DFT results

| Compound | Symmetry | System | Functional | Remark | Result | measured |
|---|---|---|---|---|---|---|
| chalcopyrite AgGaSe2 | I-42d | temperature: 300 | DFT-HSE06 | - | component of the lattice thermal conductivity tensor along c at room temperature (DFT-HSE06, BTE) 1.17 W/(m K) | thermal conductivity 1 W/(m K) (single crystal, along c) |
| CaPtGe | Pnma | (101) surface | DFT-r2SCAN | - | electron work function 2.87 eV | - |
| Mg₅ZnO₆ | #12 | - | strained cells' levels (r2SCAN, without spin-orbit coupling) | - | deformation potential constant E1 for electrons 7.5 eV | - |
| Sc₄Zr₃O₁₂ | #2 | - | DFT-r2SCAN | - | crystallographic density Dx 4.81 g cm⁻³; signed distance to the hull of all other phases (positive above) 20 meV per atom; cohesive energy Ec 7.32 eV atom⁻¹ | - |
| NaBeAs | #194 | - | r2SCAN's bands fitted to HSE06's (with spin-orbit coupling) | - | HSE06 band gap of the underlying bands, including spin–orbit coupling 1.90 eV | - |
| LaTl₂Bi₂ | #63 | - | r2SCAN+rVV10 | - | crystallographic density Dx 10.09 g cm⁻³; signed distance to the hull of all other phases (positive above) 17 meV per atom; cohesive energy Ec 3.33 eV atom⁻¹; DOS at the Fermi level 0.34 per eV per atom | - |
| Ta2Te4O13 | Pc | - | DFT-r2SCAN | - | crystallographic density Dx 6.37 g cm⁻³; signed distance to the hull of all other phases (positive above) 15 meV per atom; cohesive energy Ec 5.07 eV atom⁻¹ | - |
| Mg₂ZrN₂ | #164 | - | DFT-r2SCAN | - | plasma energy ħω_p (r2SCAN) 4.01 eV; r2SCAN resistivity of a square wire of width 8 nm at room temperature 25.0 micro-ohm cm; phonon-limited electrical resistivity at 77 K from the Ziman formula 1.02 micro-ohm cm; Drude relaxation time at room temperature (r2SCAN) 18.2 fs; temperature coefficient of the phonon-limited resistivity at room temperature in r2SCAN 0.471 % per K; r2SCAN electrical resistivity anisotropy ratio (max/min) 6.89 | - |
| Zn₃Ga₂O₆ | #160 | - | DFT-r2SCAN | - | formation energy per atom -1.80 eV atom⁻¹ | - |
| CaCoRhSi₂ | #119 | - | DFT-r2SCAN | - | average volume per atom 15.7 Å³/atom | - |
| 2H-WTe₂ | - | - | r2SCAN+rVV10 | - | net magnetization 0.00 Bohr magnetons per atom | - |
| TlGeF₃ | #1 | - | DFT-r2SCAN | - | shear modulus 5 GPa; Young modulus 12 GPa | - |
| Cu₂CdSiSe₂S₂ | #5 | - | AMSET without the carriers' screening of phonons (r2SCAN's bands fitted to HSE06's, with spin-orbit coupling) | - | ratio of POP to total scattering rate for electrons in the pristine crystal at T = 600 K 94 %; thermoelectric power factor (PF) anisotropy ratio, best/worst axis, with electron doping optimised for the best axis (AMSET, T = 600 K) 1.2; maximum n-type power factor along the best axis at 600 K (AMSET) 5.6 μW/(cm K²); electrical conductivity at an electron concentration of 10¹⁹ cm⁻³ and 600 K (AMSET) 141 S/cm; μe (n = 10¹⁹ cm⁻³, 600 K, AMSET) 88 cm²/(V s) | - |
| CaTaN₂ | #166 | - | DFT-PBEsol | - | room-temperature resistivity 38.8 micro-ohm cm | - |
| Pr₂CdO₂ | #139 | - | DFT-r2SCAN | - | formation energy per atom -2.44 eV atom⁻¹ | - |
| HfGeO4 | I41/amd | - | DFT-HSE06 | - | net magnetization 0.00 Bohr magnetons per atom | - |
| In₃Sb₅O₁₂ | #217 | - | DFT-r2SCAN | - | energy separation to the next conduction band at the CBM 0.89 eV; smallest separation ΔE_min to the next band for near-edge hole states 0.00 eV; effective hole mass mh* along the direction of smallest mass 4.30 m_0; largest principal effective mass of holes 4.30 m_0; absolute VBM offset between spin channels 0.00 eV; vertical energy spacing from the valence band edge to the next band below 0.29 eV | - |
| Cr₄GeS₈ | #216 | - | DFT-r2SCAN | without scattering by spins | lattice thermal conductivity along the a axis at room temperature from the Boltzmann transport equation with r2SCAN 13.21 W/(m K); κL along b at room temperature (r2SCAN, phonon BTE) 13.21 W/(m K); c-axis lattice thermal conductivity at room temperature from the Boltzmann transport equation with r2SCAN 13.21 W/(m K); isotopically pure average lattice thermal conductivity at room temperature (r2SCAN, BTE) 13.41 W/(m K); LTC in the direction of easiest heat flow at room temperature from the phonon Boltzmann equation at the r2SCAN level 13.21 W/(m K) | - |
| MoSeS | #164 | - | AMSET without the carriers' screening of phonons (r2SCAN's bands fitted to HSE06's, with spin-orbit coupling) | - | μe (AMSET, 900 K) 90 cm²/(V s); (S²σ)_max (n-type, T = 900 K, AMSET) 98.1 μW/(cm K²); AMSET thermopower at n = 10¹⁹ cm⁻³ and T = 900 K -579 μV/K; maximum n-type thermoelectric figure of merit at 900 K for an assumed κL 3.59; electron mobility μe at 900 K along the second-highest-mobility axis (AMSET) 95 cm²/(V s); 1/τ_POP (electrons, pure crystal, 900 K) 9.0 per ps | - |
| Sn3Te | P4/mmm | (110) surface | r2SCAN+rVV10 | - | surface energy per unit area 0.44 J m-2 | - |
| Hf₂Ti₃C₄ | #12 | - | DFT-r2SCAN | - | shear modulus 156 GPa; Young modulus 373 GPa | - |
| BaGaF₅ (1 1 1) surface | #19 | - | DFT-r2SCAN | - | surface energy per unit area 0.45 J m-2 | - |
| Na2Ca3I8 | R-3m | - | DFT-HSE06 | - | calculated direct band gap 4.96 eV; crystallographic density Dx 3.55 g cm⁻³; signed distance to the hull of all other phases (positive above) 18 meV per atom | - |
| MgCdZn2Te4 | I-42m | - | r2SCAN+rVV10 | - | lattice thermal conductivity along the a axis at room temperature from the Boltzmann transport equation with r2SCAN 6.50 W/(m K); κL along b at room temperature (r2SCAN, phonon BTE) 6.50 W/(m K); c-axis lattice thermal conductivity at room temperature from the Boltzmann transport equation with r2SCAN 5.77 W/(m K); phonon mean free path at which the normalized cumulative κL reaches 0.5 (BTE with r2SCAN, T = 300 K) 163.1 nm; isotopically pure average lattice thermal conductivity at room temperature (r2SCAN, BTE) 6.40 W/(m K); four-phonon scattering rate of heat-carrying phonons normalized to their total rate at room temperature (Boltzmann equation, r2SCAN functional) 19.9 % | - |
| Zr₃Ge₂ | #127 | - | DFT-r2SCAN | - | net magnetization 0.00 Bohr magnetons per atom | - |
| Tl8S3Cl2 | C2/m | - | DD-RSH-CAM with spin-orbit coupling | - | calculated energy band gap 1.15 eV | - |
| MgGaAl | #141 | - | r2SCAN, with independent particles | - | film k at 193 nm 2.07; n (film, λ = 193 nm) 0.19 | - |
| La2Cu2Tl | P4/mbm | - | Meep, on r2SCAN | - | wire-grid PER at 248 nm 20.4 dB; optical transmission through the wire-grid polarizer (WGP) at 248 nm 46 % | - |
| In₃TeSe₃ | #12 | - | a learned potential, harmonic, on a structure that the potential relaxed and DFT didn't | - | frequency of the softest zone-centre optic mode with a machine-learning interatomic potential (negative when imaginary) 7 cm-1; MLIP highest zone-center phonon frequency without the non-analytical correction 250 cm-1; phonon ω_min over cell-doubling q (ML potential, < 0 if imaginary) -18 cm-1; most negative phonon frequency (MLIP, 0 if no imaginary modes) -19 cm-1; maximum phonon frequency (machine-learning potential) 257 cm-1 | - |
| chalcopyrite ZnSnSb₂ (2 1 3) surface | - | - | DFT-r2SCAN | may be polar | surface energy per unit area 0.59 J m-2 | - |
| ordered In₀.₅Ga₀.₅As₀.₅P₀.₅ | #160 | - | DFT-HSE06 | - | calculated direct band gap 1.11 eV; calculated band gap with SOC 1.03 eV; signed distance to the hull of all other phases (positive above) 41 meV per atom | - |
| SmCdGa (11-21) surface | #189 | - | DFT-r2SCAN | - | surface energy per unit area 1.13 J m-2 | - |